DFT results

## tetragonal Ca2NiAu3Ga4 (P-4m2, No. 115)
DFT (PBEsol) results
atomic volume: 18.9 Å^3/atom